The point defect Vac_Cr⁰ in tetragonal V2MoCr [P4/mmm, #123] (32-atom simulation cell, with respect to the elemental phases) was studied in hybrid DFT (HSE06) (remark: doubtful: it includes the strain energy of another functional's geometry), where its formation energy equals 2.45 eV.
Within DFT (r2SCAN), trigonal Hf8Ga2C3N3 [P-3m1, #164] is found to have a density of states within about 0.4 eV of the Fermi energy of 0.225 states/eV per atom.
Within OFR2, the point defect Au_Ni in tetragonal RhNi2Zn3 [P4/mmm, #123] (sublattice concentration 1/8) is found to have a density of states within about 0.4 eV of the Fermi energy of 0.394 states/eV per atom.
orthorhombic Ca2MgO3(100) [Immm, #71] (d_slab = 9.7 Å) was studied in r2SCAN+D3(BJ), where its calculated lowest direct bandgap equals 2.467 eV.
Within HISS, Mg substituting for In in Ti2In [Cmcm] (1 in 12) is found to have a density of states within about 0.4 eV of the Fermi energy of 0.536 states/eV per atom.
Zr5Zn4Ga [P4/mmm] was studied in PET-MAD-S 1.6 (machine-learned potential), where its lowest zone-centre optic mode frequency (negative when imaginary) equals 52.88 cm⁻¹.
The (10-10) surface of Sr2Ag3In6 [P-62m] (7.3 Å film) was studied in DFT-PBEsol, where its specific surface energy equals 0.78 J/m2.
The (110) surface of Sr4Mg3Zn2 [C2/m] (17.0 Å film) was studied in hybrid DFT (HSE06) (remark: doubtful: it includes the strain energy of another functional's geometry), where its specific surface energy equals 0.62 J/m2.
tetragonal ZrWCoSi2(100) [I-4m2, #119] (d_slab = 5.6 Å) was studied in BEEF-vdW (remark: doubtful: it includes the strain energy of another functional's geometry), where its specific surface energy equals 2.11 J/m2.
Within AM05, the point defect Pd_Cu (site 2 of 2) in tetragonal Cu3Al [I4/mmm, #139] (16.7% Pd substitution) is found to have a density of states within about 0.4 eV of the Fermi energy of 0.317 states/eV per atom.
trigonal Co3Pd2 [P3m1, #156] was studied in MACE-MPA-0 (machine-learned potential), where its GH equals 74.01 GPa, its Young's modulus (Voigt–Reuss–Hill average) equals 194.8 GPa, its second-order elastic constant C11 equals 289.2 GPa, its second-order elastic constant C12 equals 139.9 GPa, its second-order elastic constant C13 equals 102.1 GPa and its second-order elastic constant C33 equals 323.8 GPa.
Within DFT-PBEsol, Co2Ge3Sn [Aem2] is found to have a formation energy from the elements of -0.17 eV/atom.